DFT results

cubic perovskite strontium germanate | HSE06 hybrid DFT | electronic dielectric constant 4.00 | refr. index 2.00 | n_max − n_min 0.000 | sub-gap reflectivity R 0.111 | electronic polarizability volume 6.57 Å³ per formula unit
Ca3Sn2O7 (Cmc21) | r2SCAN meta-GGA | F_vib including zero-point energy at 50 K 61 meV per atom | F_vib including zero-point energy at 100 K 60 meV per atom | F_vib including zero-point energy at 200 K 51 meV per atom | F_vib including zero-point energy at 298 K 35 meV per atom | F_vib including zero-point energy at 600 K -54 meV per atom | F_vib including zero-point energy at 1000 K -227 meV per atom
Cs2Te (Pnma) | HSE06 hybrid DFT | electronic dielectric constant 4.05 | refr. index 2.01 | n_max − n_min 0.052 | sub-gap reflectivity R 0.113 | electronic polarizability volume 17.5 Å³ per formula unit
SbAsTeSe2 (R3m) | r²SCAN+rVV10 | Sb–Se nearest-neighbor distance 2.79 Å | As–Te nearest-neighbor distance 2.80 Å | As–Se nearest-neighbor distance 2.87 Å
ZnBiAgO4 (Imma), holes | r²SCAN + spin-orbit coupling (remark: The undoped crystal's own electrons and holes change the coefficient by 10 μV/K or more up to 10²¹ per cm³ at 300 K, up to 10²¹ at 600 K and up to 10²¹ at 900 K, and the second set's often at heavier doping and lower temperature too. Those values, of which some even have their sign reversed, hang on the overlap, and on giving electrons and holes the same relaxation time. r2SCAN can close a real gap. HSE06 gives these bands a gap of 0.37 eV; The holes are so heavy that they may hop rather than move in bands, which the calculation assumes) | thermopower at room temperature for a doping level of 1e+18 cm⁻³ -32 uV/K | thermopower at room temperature for a doping level of 1e+19 cm⁻³ -30 uV/K | thermopower at room temperature for a doping level of 1e+20 cm⁻³ -11 uV/K | thermopower at room temperature for a doping level of 1e+21 cm⁻³ 83 uV/K
platinum monoboride (P-3m1) | PBEsol + spin-orbit coupling | ρ(300 K) 17 μΩ-cm
BaTi6O13 (P-1) | r2SCAN meta-GGA | average linear thermal expansivity at room temperature 9.1 ppm/K | mean coefficient of linear thermal expansion from 300 to 1000 K 10.4 ppm/K | coefficient of thermal expansion at room temperature in the full quasiharmonic approximation 9.6 ppm/K | mode-averaged Grüneisen parameter ⟨γ⟩ at room temperature 1.34 | isochoric temperature derivative of pressure at room temperature 3.6 MPa/K | ΔV_ZP/V_static 0.69 % of volume
YPS (Pnma) | r²SCAN + spin-orbit coupling (remark: The undoped crystal's own electrons and holes change the coefficient by 10 μV/K or more up to 10¹⁹ per cm³ at 600 K and up to 10²⁰ at 900 K, and the second set's often at heavier doping and lower temperature too. Those values, of which some even have their sign reversed, hang on the gap, and on giving electrons and holes the same relaxation time. r2SCAN usually makes a gap too narrow. HSE06 gives these bands a gap of 0.89 eV) | intrinsic charge-carrier density (n_i, 300 K) 2.1e+15 cm⁻³ | intrinsic charge-carrier density (n_i, 600 K) 9.4e+17 cm⁻³ | intrinsic charge-carrier density (n_i, 900 K) 9e+18 cm⁻³
Ba5B4O10F2 (C2/c), electrons | HSE06 + spin-orbit coupling | maximum PF/τ at room temperature with a Seebeck coefficient of at least 100 μV/K in magnitude 3.8 ×10¹⁰ W/(m K² s)
In2MoO6 (P42/mnm), electrons | HSE06 + spin-orbit coupling | (PF/τ)_max (300 K) 3.8 ×10¹⁰ W/(m K² s) | (PF/τ)_max (600 K) 11 ×10¹⁰ W/(m K² s) | (PF/τ)_max (900 K) 19 ×10¹⁰ W/(m K² s)
Na2TeBr6 (R-3) | r²SCAN+rVV10 | averaged Na self-IFC 32 N/m | averaged Te self-IFC 176 N/m | averaged Br self-IFC 52 N/m
Zn2HgTe3 (Cc), electrons | HSE06 + spin-orbit coupling | thermopower at room temperature for a doping level of 1e+18 cm⁻³ -191 uV/K | thermopower at room temperature for a doping level of 1e+19 cm⁻³ -60 uV/K
ordered Zr0.5Ti0.5Se2 (P2/m), electrons | r²SCAN + spin-orbit coupling (remark: The undoped crystal's own electrons and holes change the coefficient by 10 μV/K or more up to 10²⁰ per cm³ at 300 K, up to 10²⁰ at 600 K and up to 10²¹ at 900 K, and the second set's often at heavier doping and lower temperature too. Those values, of which some even have their sign reversed, hang on the overlap, and on giving electrons and holes the same relaxation time. r2SCAN can close a real gap. HSE06 gives these bands a gap of 0.23 eV) | thermopower at room temperature for a doping level of 1e+18 cm⁻³ 18 uV/K | thermopower at room temperature for a doping level of 1e+19 cm⁻³ 5 uV/K | thermopower at room temperature for a doping level of 1e+20 cm⁻³ -88 uV/K | thermopower at room temperature for a doping level of 1e+21 cm⁻³ -73 uV/K
U2Na2SiO8F2 (I4_1/amd) | r2SCAN meta-GGA | F_vib including zero-point energy at 50 K 64 meV per atom | F_vib including zero-point energy at 100 K 61 meV per atom | F_vib including zero-point energy at 200 K 48 meV per atom | F_vib including zero-point energy at 298 K 27 meV per atom | F_vib including zero-point energy at 600 K -73 meV per atom | F_vib including zero-point energy at 1000 K -262 meV per atom
SnMgLa2O6 (P2_1/c), T = 600 K | r2SCAN meta-GGA | frequency at 50% cumulative lattice thermal conductivity for 100 nm grains 60 1/cm | frequency at 90% cumulative lattice thermal conductivity for 100 nm grains 300 1/cm
rock salt scandium nitride, T = 300 K | r2SCAN meta-GGA | phonon thermal conductivity 39 W/(m·K) | k_L (no isotope scattering) 39 W/(m·K) | phonon thermal conductivity κ_ph in grains of size 100 nm 23 W/(m·K) | lattice thermal diffusivity 14 mm²/s | C_V/V 2.75 MJ/(m³ K) | specific-heat-weighted anharmonic phonon linewidth in percent of frequency 1.3; vs measured: thermal conductivity = 27.9 W/(m K) (cubic)
K3ReO2C4N4 (P-1) | HSE06 hybrid DFT | electronic dielectric constant 2.44 | refr. index 1.56 | n_max − n_min 0.095 | sub-gap reflectivity R 0.048 | electronic polarizability volume 20.7 Å³ per formula unit
Hg2AgBS4 (Pmn2_1) | r²SCAN + spin-orbit coupling (remark: The undoped crystal's own electrons and holes change the coefficient by 10 μV/K or more up to 10¹⁸ per cm³ at 900 K, and the second set's often at heavier doping and lower temperature too. Those values hang on the gap, and on giving electrons and holes the same relaxation time. r2SCAN usually makes a gap too narrow. HSE06 gives these bands a gap of 1.63 eV) | undoped Seebeck coefficient at 600 K -654 uV/K | undoped Seebeck coefficient at 900 K -453 uV/K
hexagonal Al4SiC4 | r2SCAN meta-GGA | binding energy E_b of the Frohlich hole polaron 151 meV | electron Fröhlich polaron binding energy 48 meV
KH3F4 (R-3c) | r2SCAN meta-GGA | ε(0) 5
iridium trifluoride (R-3c) | r2SCAN meta-GGA | strongest infrared line wavenumber 543 1/cm | infrared intensity I_IR of the strongest IR-active phonon 575 km/mol | combined IR intensity of all vibrational modes 914 km/mol | ω_LO,max 601 1/cm
LaSeCl (Pnma), at 300 K | r²SCAN+rVV10 | intragranular κ_lat along the a axis (grain size 100 nm) 2.0 W/(m·K) | grain-interior phonon thermal conductivity parallel to b at 100 nm grain size 2.1 W/(m·K) | intragrain lattice thermal conductivity along c for a grain size of 100 nm 1.8 W/(m·K)
Pd2Fe (I4/mmm) | DFT (PBEsol) | resistivity ρ_a at room temperature 2.2 μΩ-cm | ρ_c(300 K) 2.6 μΩ-cm
lithium orthovanadate (Pnma), T = 600 K | r2SCAN meta-GGA | frequency at 50% cumulative lattice thermal conductivity for 100 nm grains 87 1/cm | frequency at 90% cumulative lattice thermal conductivity for 100 nm grains 231 1/cm
åkermanite (dicalcium magnesium disilicate), electrons | r²SCAN + spin-orbit coupling | thermopower at 600 K for a doping level of 1e+18 cm⁻³ -494 uV/K | thermopower at 600 K for a doping level of 1e+19 cm⁻³ -299 uV/K | thermopower at 600 K for a doping level of 1e+20 cm⁻³ -125 uV/K
TiAg2I6O18 (R-3) | r2SCAN meta-GGA | averaged Ag self-IFC 25 N/m | averaged Ti self-IFC 302 N/m | averaged I self-IFC 543 N/m | averaged O self-IFC 204 N/m
Sm2SCl4 (C2/c) | r2SCAN meta-GGA | ε(0) 12
VBa2S3F2 (Pnma), T = 600 K | r2SCAN meta-GGA | phonon thermal conductivity along the a axis 1.5 W/(m·K) | lattice thermal conductivity along the b axis 1.2 W/(m·K) | lattice part of the thermal conductivity along c 0.98 W/(m·K)
BaTeSe (Cc) | r²SCAN+rVV10 | specific heat at constant volume at 298 K 0.213 J/(g K)
FeCo5S8 (F-43m) | r²SCAN+U and HSE06 | ε(0) 12
SnTa3 (Pm-3n) | r2SCAN meta-GGA | Drude plasma energy 3.9 eV | rms Fermi velocity 0.26 ×10⁶ m/s | electron–phonon coupling-weighted log-average phonon energy ħω_log 10 meV | ħω̄_2 14 meV | electron-phonon coupling constant λ times mean square phonon energy 370 meV² | λ-weighted median phonon energy 11 meV
Al2TiO5 (Cmc21) | r2SCAN meta-GGA (remark: signs depend on the cell's orientation) | piezoelectric constant d15 -0.1 pC/N | piezoelectric constant d24 3.1 pC/N | piezoelectric constant d31 2.3 pC/N | piezoelectric constant d32 -3.3 pC/N | piezoelectric constant d33 -0.4 pC/N